{"compound": "GeCu2O4", "space_group": "Fddd, orthorhombic", "system": "In on the Ge site, site fraction 1/4", "method": "GGA-PBEsol", "length of lattice vector a [angstrom]": 7.871, "b [angstrom]": 7.896, "lattice constant c [angstrom]": 10.12, "average distance from the dopant site to its 4 nearest neighbors [angstrom]": 2.071, "relative change in mean atomic volume [%]": 2.546}
{"compound": "diamond-cubic Ge", "space_group": "Fd-3m, cubic", "method": "GGA-PBE", "length of lattice vector a [angstrom]": 5.762, "calculated density [g/cc]": 5.044, "mean nearest-neighbour distance [angstrom]": 2.495, "mean bond length at the Ge site for 4-fold coordination [angstrom]": 2.495, "lab value": "a = 5.657 Å (diamond), density 5.36 g/cm³ (298 K)"}
{"compound": "Ga7P6As", "space_group": "Cm, monoclinic", "method": "GGA-PBE", "length of lattice vector a [angstrom]": 6.782, "b [angstrom]": 27.41, "lattice constant c [angstrom]": 3.919}
{"compound": "Ag3Zn", "system": "(111) thin film, film thickness ~9 Å", "method": "GGA-PBEsol", "length of lattice vector a [angstrom]": 5.656, "mean nearest-neighbour distance [angstrom]": 2.805, "z_max − z_min of the atomic positions [angstrom]": 6.926}
{"compound": "Ta3Nb4VN8", "space_group": "Cm, monoclinic", "method": "r²SCAN", "length of lattice vector a [angstrom]": 16.23, "b [angstrom]": 2.927, "lattice constant c [angstrom]": 7.626}
{"compound": "ordered Hf0.5Zr0.5GeO4", "space_group": "C2, monoclinic", "method": "r²SCAN", "length of lattice vector a [angstrom]": 6.875, "b [angstrom]": 10.53, "lattice constant c [angstrom]": 4.862}
{"compound": "anatase TiO2", "space_group": "I41/amd", "method": "GGA-PBE", "length of lattice vector a [angstrom]": 3.799, "lattice constant c [angstrom]": 9.701, "calculated density [g/cc]": 3.789, "mean nearest-neighbour distance [angstrom]": 1.946, "mean bond length at the Ti site for 6-fold coordination [angstrom]": 1.965, "lab value": "a = 3.79, c = 9.51 Å (anatase), density 3877 kg/m³ (anatase, calculated from lattice parameters)"}
{"compound": "HfRu", "system": "(110) thin film, film thickness ~9 Å", "method": "GGA-PBE", "length of lattice vector a [angstrom]": 3.241, "b [angstrom]": 4.584, "mean nearest-neighbour distance [angstrom]": 2.740, "z_max − z_min of the atomic positions [angstrom]": 6.884}
{"compound": "PdZnAl4", "space_group": "I222", "system": "Mg substituting for Zn, under -1.2% of biaxial strain in the (100) plane, 1 in 4", "method": "GGA-PBE", "length of lattice vector a [angstrom]": 4.961, "b [angstrom]": 6.162, "lattice constant c [angstrom]": 6.373, "average distance from the dopant site to its 10 nearest neighbors [angstrom]": 2.705, "relative change in mean atomic volume [%]": 1.205}
{"compound": "Sb2Se2Te", "space_group": "R-3m, rhombohedral", "system": "Si on the Sb site, site fraction 1/14", "method": "PBE+D3(BJ)", "length of lattice vector a [angstrom]": 4.082, "lattice constant c [angstrom]": 28.61, "average distance from the dopant site to its 6 nearest neighbors [angstrom]": 2.771, "relative change in mean atomic volume [%]": -1.267}
{"compound": "LaMn2Ge", "space_group": "R-3m, rhombohedral", "method": "LDA", "length of lattice vector a [angstrom]": 4.091, "lattice constant c [angstrom]": 15.06, "calculated density [g/cc]": 7.334, "mean nearest-neighbour distance [angstrom]": 2.436, "mean bond length at the Mn site for 7-fold coordination [angstrom]": 2.411}
{"compound": "InGaAsSb", "space_group": "R3m", "method": "LDA", "length of lattice vector a [angstrom]": 4.262, "lattice constant c [angstrom]": 21.13, "calculated density [g/cc]": 5.714, "mean nearest-neighbour distance [angstrom]": 2.581, "minimum distance between any two atoms [angstrom]": 2.554}